Computed values

With HSE06 on r²SCAN+rVV10 geometries, we obtain for a free-standing (011) film of 5 cation layers cut from monoclinic (P21/c) Hf0.5Zr0.5O2 (Hf and Zr in alternate planes, bare) (remark: not checked against measurements; the k-mesh can miss a band edge) an electron affinity (from the bulk band edge, face with the higher vacuum level) of 2.07 eV and an electron affinity (from the bulk band edge, face with the lower vacuum level) of 1.66 eV.
Calculations on a free-standing (010) film of 6 cation layers cut from polar orthorhombic (Pca21) ZrO2 (polar axis c, in-plane lattice relaxed, with areas as cut, bare) with r²SCAN+rVV10 (remark: not checked against measurements; the k-mesh can miss a band edge) yield an electron affinity (from the bulk band edge, mean of both faces) of 3.38 eV.
Calculations on a free-standing (101) slab of tetragonal (P42/nmc) HfO2 with 5 cation layers (3 adsorbed HCl per face per 45 Å² surface unit cell, indices based on a 3.6 × 3.6 × 5.2 Å unit cell) with one-shot HSE06 on r²SCAN+rVV10 orbitals and geometries (remark: not checked against measurements; it may have no barrier to the lower form; some molecules are loosely bound and turn easily; sensitive to the arrangement of H; only metastable; the k-mesh can miss a band edge) yield an electron affinity (from the bulk band edge, mean of both faces) of 2.88 eV.